Formula & Case & Method & Remark & Activation barrier from the adsorbed reactant [eV] \\
\hline
the reaction Ir(EtCp)(cod)* → Ir(cyclo[CCH2CH2CHCHCH2CH2CH])(EtCp)* + H* on Ir(211) precovered with 7.7 CO per nm² & 1.82 nm² cell, cod: 1,5-cyclooctadiene & r2SCAN+rVV10//rev-vdW-DF2 & the same calculation in rev-vdW-DF2 missed its lab check on clean surfaces' barriers; the barrier may be too high, as the path starts above the reactants' lowest state & 1.67 \\